compound & space group & case & theory & remark & result \\
\hline
Si2GeSn & R3m & Ga substituting for Sn, 1 in 7 & PBE & - & lattice constant a 4.067 Å; lattice constant c 20.38 Å; mean distance from the doped site to its 4 nearest neighbours 2.440 Å; change in volume per atom -1.980 % \\
SiGe & Imm2 & neutral H interstitial, 32-atom cell, Ge-rich & r²SCAN & doubtful: it includes the strain energy of another functional's geometry & formation energy 1.22 eV \\
δ-Al$_3$Ni$_2$(10-10) & - & thickness t = 3.5 Å & PBE & - & density of states within about 0.2 eV of the Fermi level 0.704 states/eV per atom \\
hexagonal MoN & P6$_3$/mmc & neutral Mo vacancy (V$_{\mathrm{Mo}}$) (site 1 of 2), -0.8% biaxial (0001) strain, 32-atom supercell, Mo-rich conditions & LDA & doubtful: it includes the strain energy of another functional's geometry & formation energy 1.75 eV \\
trigonal Ga$_2$NAs(11-20) & P3m1 & thickness t = 7.1 Å & r²SCAN & - & electron affinity 4.30 eV \\
tetragonal ordered Hf$_{0.5}$Zr$_{0.5}$O$_2$(100) & I-4m2 & thickness t = 4.0 Å & HSE06@PBE & - & ionization energy 8.56 eV \\
trigonal TiTa$_2$C$_3$(10-10) & P-3m1 & thickness t = 10.8 Å & PBE & doubtful: it includes the strain energy of another functional's geometry & surface energy 3.74 J/m2 \\
tetragonal Al$_4$Ni(110) & I4/m & thickness t = 17.3 Å & PBE+D2 & - & density of states within about 0.2 eV of the Fermi level 0.478 states/eV per atom \\
tetragonal MoGeSi(110) & I4mm & thickness t = 6.9 Å & revPBE & doubtful: it includes the strain energy of another functional's geometry & surface energy 1.78 J/m2 \\
monoclinic InAl$_2$NP$_2$ & Pm & - & r²SCAN & - & mean electron effective mass 0.19 m_e \\
hexagonal TaP & P-6m2 & - & MACE-MPA-0 (machine-learned potential) & - & formation energy -0.85 eV/atom \\
epsilon-TiH$_2$(101) & I4/mmm & thickness t = 5.1 Å & LDA (VWN) & - & density of states within about 0.2 eV of the Fermi level 0.730 states/eV per atom \\